PBEsol predicts that a sheet of WTe2 has an ionization energy of 4.76 eV.

HSE06@PBE predicts that Bi1 Nb1 O6 Pb2 [Pmm2] (with the lattice vectors of Ba₂BiNbO₆) has a calculated minimum vertical band gap of 2.643 eV.

PBE predicts that TiNb5N6 [Cmmm] has a density of states N(E) averaged over approximately EF ± 0.4 eV of 0.480 states/eV per atom.

PBEsol gives HgZnSe2 [R3m] (+2% biaxial strain in the (0001) plane) a (0001) out-of-plane strain of -1.569 %.

MACE-MPA-0 (machine-learned potential) predicts that VNbCSi [R3m] has a bulk modulus of 176 GPa.

r²SCAN+rVV10 gives S4 Sn1 V1 [P3m1] a magnetic moment per atom of 0.17 μB/atom.

PBE predicts that tetragonal dimanganese antimonide [P4/nmm] (+3% [001] uniaxial strain) (remark: doubtful) has a total energy per atom referenced to zero strain of 4.203 meV atom⁻¹.

LDA predicts that Ca1 Ge1 Sb2 Zn1 [P6̄m2] (with the lattice vectors of CaZnGeAs₂) has a density of states N(E) averaged over approximately EF ± 0.2 eV of 0.363 states/eV per atom.